DFT results

r2SCAN predicts that an O atom (bonded to 2 In and 1 Ga; 3.38 Å from the defect) at an O vacancy (charge 0; the missing O was bonded to 1 In, 1 Ga and 1 Zn; nearest metals In at 1.6 Å, Ga at 1.7 Å, Zn at 2.2 Å, Zn at 3.0 Å and Ga at 3.6 Å) in InGaZnO₄ with an amorphous structure (remark: not checked against measurements; a learned potential made the glass; with the core hole its sign may differ) has an initial-state O 1s core-level binding energy shift relative to the O average in the defect-free film of 0.23 eV and an initial-state chemical shift of the O 1s XPS binding energy from the same atom's defect-free value of -0.03 eV.